Simulation summary

Compound	Symmetry	Case	Theory	Remark	Result	measured
cinnabar HgTe	-	In_Hg, 1 in 12	DFT-PBE	-	substitution energy 0.10 eV	-
HfTaC2	R-3m	(11-20) surface, 9.6 Å film	DFT-PBEsol	-	surface energy 3.82 J/m2	-
Ta2AsPO10	C2, No. 5	-	MACE-MPA-0 (machine-learned potential)	-	transverse speed of sound in a polycrystal 2.725 km/s; elastic Debye temperature 373.0 K	-
ScAlN2	P4/mmm	-	DFT-PBEsol	-	theoretical band gap 0.58 eV	-
normal spinel MnGa2O4	-	-	DFT (LDA)	-	largest spin moment on one atom 4.707 μB	ordered moment 3.6 μB (cubic, for Mn, 4.2 K)
In5Sn	R32	neutral O interstitial, under +2% of biaxial strain in the (0001) plane, 24-atom cell	optB88-vdW	-	density of states within about 0.4 eV of the Fermi level 0.464 states/eV per atom	-
Hf2TiC3 (110) surface	I4/mmm, No. 139	9.1 Å film	r2SCAN+rVV10	-	work function 4.16 eV	-
Hf3ZrS8	P-3m1, No. 164	V_S^× (site 2 of 4), 36-atom cell	rVV10	doubtful: the moment doesn't fit the electron count, so bands are partly filled on this k-mesh	net spin moment of the cell 1.533 μB; largest spin moment on one atom 0.203 μB	-
tetragonal Zr2Fe (101) surface	-	4.2 Å film	DFT-r2SCAN	-	surface energy 1.79 J/m2	-
Na6GeSe	P-6m2, No. 187	V_Na^× (9-fold site), 24-atom cell, from the pure elements	PW91	doubtful: it includes the strain energy of another functional's geometry	defect formation energy 0.66 eV	-
lonsdaleite (C)	-	As_C, 1 in 48	DFT-r2SCAN	-	theoretical widest gap near the Fermi level 3.054 eV; theoretical gap between filled and empty levels 0.000 eV	undoped C (diamond, Fd-3m): band gap 5.5 eV (298 K)
LaAu (010) surface	Cmcm, No. 63	11.4 Å film	DFT-PBE	-	density of states within about 0.2 eV of the Fermi level 1.030 states/eV per atom	-
C54-TiSi2 (001) surface	-	4.2 Å film	DFT-PBEsol	-	mean distance to the nearest neighbour 2.473 Å; distance between the film's outermost nuclei 2.207 Å; shortest distance between two atoms 2.445 Å	-
HfTiO4	P21212	Nb substituting for Ti, 1 in 4	LDA+U	-	theoretical widest gap near the Fermi level 2.713 eV; theoretical gap between filled and empty levels 0.000 eV	HfTiO4 (orthorhombic, Pbcn): optical gap 3.42 eV (film, annealed, indirect allowed transition, XPS Hf:Ti 0.38:0.62, optical absorption)
AlAs (110) surface	-	16.2 Å film	DFT-PBE	-	ionization energy 5.32 eV	AlAs (F-43m): ionisation energy 6 eV
HfZrO4	C2/m, No. 12	Sb_Zr, 25% Sb	HSE06@PBE	-	theoretical widest gap near the Fermi level 3.076 eV; theoretical gap between filled and empty levels 0.879 eV; net spin moment of the cell 0.982 μB; largest spin moment on one atom 0.223 μB	-